{"formula": "initially bare In0.5Ga0.5As(110), after adsorbing 11.0 Cl per nm²", "case": "1.46 nm² cell", "xc": "r2SCAN+rVV10", "remark": "a rebuilt layer, which a real surface needn't reach; from a provisional projection; the alloy is an ordered stand-in", "mean Cl-In ICOHP (added Cl bonded to 2 In, with at least one of those over 0.6 Å above it) [eV]": -3.48, "mean Cl-In bond order ICOBI (added Cl bonded to 2 In, with at least one of those over 0.6 Å above it)": 0.49}